TiNbCSi [R3m] by PET-OMAD-S (machine-learned potential) -> formation energy per atom -0.70 eV atom⁻¹
monoclinic Sn4SSeTe2 [Pm] by rVV10 -> formation energy per atom -0.39 eV atom⁻¹
rhombohedral Sn2Si2CGe3 [R3m] by PET-MAD-S 1.6 (machine-learned potential) -> formation energy per atom 0.26 eV atom⁻¹
V3Co2NiSi3 [P3m1] by MACE-MPA-0 (machine-learned potential) -> formation energy per atom -0.24 eV atom⁻¹